DFT results

[DFT-r2SCAN] AgBS2 [C2/c]: theoretical band gap Eg = 1.8 eV
[r2SCAN+SOC] anti-Ruddlesden–Popper Ca4Bi2O, substitutional As on the Bi site, 1 in 10: ΔE_sub = -0.8 eV
[DFT-r2SCAN] Mg4GaSn [P4/mmm]: C33 = 80.56 GPa, C44 = 31.22 GPa, Poisson's ratio from the Hill-averaged bulk and shear moduli = 0.245, polycrystalline longitudinal elastic wave velocity vl = 5.036 km/s, polycrystalline transverse sound velocity = 2.925 km/s, Debye characteristic temperature from elastic data = 335.2 K
[DFT-PBEsol] Cd4MnS4Se [I-4], (100) facet, 9.2 Å film: electron affinity (EA) = 4.3 eV
[DFT-HSE06] lanthanum yttrium oxide [C2/m]: volume = 15 Å3/atom
[DFT-r2SCAN] Mg5Au4Ge [P4/mmm]: E_form = -0.5 eV per atom
[SCAN+rVV10] Ca2IrNi4Sb3 [C222], substitutional Ag on the Ni site (site 3 of 3), 1 in 12 (remark: doubtful: it includes the strain energy of another functional's geometry): ΔE_sub = 0.8 eV
[DFT-HSE06] Sc4Rh2CoZn [R-3m], substitutional Ir on the Rh site, 1 in 8: ΔE_sub = -0.2 eV
[DFT (LDA)] Ti2Se5S [Pm]: mean density of states in a window of roughly ±0.4 eV centred on EF = 0.177 states/eV per atom
[DFT-HSE06] ZrPdAg [I4mm], (110) facet, 4.9 Å film: work function φ = 4.0 eV
[DFT-HSE06] TiNb2Mo [Fm-3m], (110) surface, 11.3 Å film (remark: doubtful): mean density of states in a window of roughly ±0.2 eV centred on EF = 1.107 states/eV per atom
[DFT-r2SCAN] MnP-type PdSi [Pnma], Co substituting for Pd, 1 in 16: lattice constant a = 5.556 angstrom, unit cell dimension b = 3.425 angstrom, c-axis length = 6.116 angstrom, average nearest-neighbor distance at the 10-coordinate dopant site = 2.579 angstrom, change in average atomic volume = -1.427 %